First-principles data

r²SCAN+rVV10 predicts that SiMe3(NHSiMe3) adsorbed on bare InP(110) (coverage 0.68 per nm², intact) has a shortest N_ads–In_surf bond distance of 2.50 angstrom, a maximum change in Si–N bond length upon adsorption of 0.078 angstrom and a maximum change in N–H bond length upon adsorption of 0.017 angstrom.

r²SCAN+rVV10 gives atomic N adsorbed on bare In0.5Ga0.5As(110) (coverage 0.69 per nm²) (remark: the alloy is an ordered stand-in; a bond of the surface opens) a shortest N_ads–In_surf bond distance of 2.13 angstrom, a shortest N_ads–Ga_surf bond distance of 1.90 angstrom and a shortest N_ads–As_surf bond distance of 1.84 angstrom.

r²SCAN+rVV10 gives aniline adsorbed on hydroxylated bixbyite In2O3(111), with 3.4 bridging OH per nm² (undissociated, 0.56 molecules/nm²) (remark: a bond of the surface opens) a shortest N_ads–In_surf bond distance of 2.40 angstrom, a shortest N-H···O hydrogen bond length, from adsorbate H to acceptor O of 1.71 angstrom, a maximum change in N–H bond length upon adsorption of 0.042 angstrom and a maximum change in C–N bond length upon adsorption of 0.021 angstrom.